the gas-phase dissociative ionization e⁻ + SiPhF2 → SiPhF + F⁺ + 2 e⁻ | ωB97M-V//ωB97X-D3(BJ) (remark: not checked against measurements) | thermochemical onset at 0 K: 22.31 eV